| Crystal | Case | Theory | Remark | Stable charge across the gap of Si0.75Ge0.25 [e] |
|---|---|---|---|---|
| a Si dangling bond (backed by two Si and one O) with B in place of the Si near the interface of SiO2 on Si0.75Ge0.25(001) strained to Si | 0.8 Å into the Si0.75Ge0.25 from interface 2 | DFT-r2SCAN | one site in one model; shallow levels aren't counted | 0.00 |